r²SCAN, against HSE06's band edges predicts that Sc on Ta's site in Ba2Ta2O7 (Cmcm) has a defect donor level below the conduction band edge of 2.76 eV, an acceptor ionisation energy (E_A − E_V) of 2.21 eV and an ionisation energy of the defect's deepest level with respect to the closer band edge of 2.19 eV.

r²SCAN+rVV10 predicts that monoclinic Ca5ZnO6(010) surface (C2) has a γ_surf of 0.92 J m⁻².

r²SCANh gives trigonal Ba7CaPt8Te8O48 (P312) a V/N of 15.1 Å³ per atom.

DFT (r2SCAN) predicts that monoclinic Ag2ZnSiS4 (Pc) has a heat of formation of -0.61 eV atom⁻¹.